Formula, Space group, Theory, Density [g/cm³], Energy above competing phases [meV/atom], Cohesive energy [eV/atom]
IrSn3F3, R-3c, DFT (r2SCAN), 7.56, -58, 4.46